PET-OMat-S (machine-learned potential) predicts that rhombohedral Fe1 W3 (#166) has an isotropic shear modulus μ (Hill approximation) of 114.6 GPa, a VRH Young's modulus of 302.6 GPa, an elastic tensor component C11 of 428.2 GPa, an elastic tensor component C12 of 191.2 GPa, an elastic tensor component C13 of 203.3 GPa and an elastic tensor component C33 of 476.6 GPa.

DFT (PBEsol) predicts that orthorhombic Pd1 Pt1 Zn2 (#47) has a volume of 13.9 Å³ per atom.

DFT (PBE) gives tetragonal Nb1 O6 Sr2 Zr1 (#123) (4 GPa) a relative change in volume ΔV/V0 of -2.332 %.

DFT-LDA gives trigonal Co6 Pd1 (#164) an average DOS within approximately ±0.4 eV of the Fermi level of 1.065 states/eV per atom, a spin polarization near EF of -37.21 % and a largest local magnetic moment (spin contribution) of 1.666 μ_B.

DFT (PBEsol) gives orthorhombic Ag1 Co1 W2 (#47) an average DOS within approximately ±0.2 eV of the Fermi level of 0.953 states/eV per atom, an average Fermi velocity of 3.118 10⁵ m/s, a spin polarization near EF of 18.10 % and a largest local magnetic moment (spin contribution) of 0.478 μ_B.

HSE06 hybrid DFT predicts that HfZr3O8 (C222) (+2.25% biaxial strain in the (001) plane, other dimensions held) has a calculated lowest direct bandgap of 5.550 eV.

DFT (PBEsol) gives monoclinic Al2 Ge3 N8 Zn3 (#6) (-2.4% [100] uniaxial strain) a volume of 11.4 Å³ per atom.

DFT (PBE) predicts that orthorhombic Hf1 O6 Pb2 Zr1 (#25) has a calculated band-gap energy of 2.25 eV.